First-principles data

formula; space group; system; method; remark; result; expt.
MnO; P63/mmc; -; r²SCAN; -; "highest magnetic moment on any atom 3.97 μ_B; μ0M 0.00 T; FM stabilisation energy against the most favourable competing order -151 meV per magnetic atom"; MnO (Fm-3m): ordered moment 5 μB (for Mn, neutron diffraction)
In₂TeS₄; I4/m, #87; -; HSE06; -; calculated Eg^dir 2.71 eV; -
VKO₃; Pbcm, #57; Hᵢ center; the study of a defect (r2SCAN, against HSE06's band edges); -; ΔEf of the defect at midgap under optimal growth conditions for its formation 0.09 eV; -
Ca10As2S7; P21/c; (10-1) surface; r²SCAN; -; γ_surf 0.57 J m-2; -
GaGeIr₂O₈; Immm, #71; -; r²SCAN; -; "modulus of elasticity in shear 116 GPa; modulus of elasticity 302 GPa"; -
(010) Mo₄Cu₂O₁₃ surface; P-1, #2; on: cation; r²SCAN; -; "E_ads(CO) on a metal or metalloid ion -0.82 eV; E_ads(H₂O) on a metal or metalloid ion -0.76 eV; adsorption energy difference (CO minus H₂O) at a metal or metalloid cation site -0.07 eV"; -
orthorhombic MoCs₂O₄; -; -; r²SCAN; -; ΔHf -2.30 eV/atom; formation enthalpy -1514.6 kJ/mol, or -2.2425 eV/atom (rhombic, 298 K)
Al₂CuAgTe₄; I-4, #82; -; r²SCAN; -; cell volume per atom 29.0 Å3/atom; -
SnF₂·H₂O; Cm, #8; -; r2SCAN+rVV10; -; K0 22 GPa; -
(110) ZnNi₂Ge₃ surface; C222₁, #20; NSP calculation; r²SCAN; -; workfunction 4.71 eV; -
Cd14SnTe16; I-42m; -; r2SCAN+rVV10; -; "modulus of elasticity in shear 13 GPa; modulus of elasticity 34 GPa"; -
Tc₅Si₃; I4/mcm, #140; -; r²SCAN; -; "modulus of elasticity in shear 113 GPa; modulus of elasticity 298 GPa"; -
Zr₁₀Hf₂YC₈O₈; R-3m, #166; -; r²SCAN; -; ΔHf -2.09 eV/atom; -
Ta3SiB4; Pmmm; (001) surface; r²SCAN; on (001), O next to Si, H to Si and Ta; "r2SCAN activation energy for H₂O dissociation from the gas phase 0.80 eV; activation barrier Ea for H₂O(ads) dissociation calculated with the r2SCAN functional 0.96 eV; H₂O dissociation TS energy (r2SCAN) 0.8 eV; r2SCAN dissociative adsorption energy of H₂O (adjacent fragments) -0.91 eV"; -
ThCu₂K₂S₄; C2/m, #12; -; r²SCAN; -; ε_elec from r2SCAN 5.33; -
Zn₅Be₃As₄I₄; P1, #1; -; r2SCAN+rVV10; -; cell volume per atom 24.7 Å3/atom; -
(210) BaSi2-type BaGe₂ surface; -; -; r²SCAN; -; γ_surf 0.46 J m-2; -
ZnB₆N₆; P-1, #2; neutral V_N center; r²SCAN; -; change in total cell magnetization due to one vacancy 0.50 μ_B; -
BeGaVO4; Pnma; -; r²SCAN; -; K0 217 GPa; -
(100) Zr₅Ge₃O₁₆ surface; C2, #5; -; r²SCAN; -; γ_surf 1.49 J m-2; -
CaZr8Mo4Sn3B20; P-3m1; (0001) surface; the study of adsorption in BEEF-vdW (on RPBE's structures); -; "σ_BEEF-vdW(ΔE_ads(H)) 0.07 eV; BEEF-vdW ensemble spread in ΔE_ads(CO) 0.16 eV; Bayesian error estimate (BEEF-vdW) for the difference in hydrogen and CO adsorption energies 0.14 eV"; -
ZnTiZr₄Sb₂; I4/mcm, #140; -; r²SCAN; -; "volumetric mass density 7.30 g/cm^3; energy relative to competing phases -11 meV/atom; cohesion energy 4.92 eV/atom; density of states at the Fermi level 0.63 per eV per atom"; -
Sr10PbBi4HfO24; P-1; Na on Sr's site; r2SCAN, against HSE06's band edges; -; "position of the defect's donor level below E_CBM 1.32 eV; acceptor energy level EA measured from the top of the valence band 1.02 eV; ionization energy of the deepest defect level, measured from the nearer band edge 1.02 eV"; -
ZrLaO₂N; Pnma, #62; -; r²SCAN; -; ε_elec from r2SCAN 6.27; -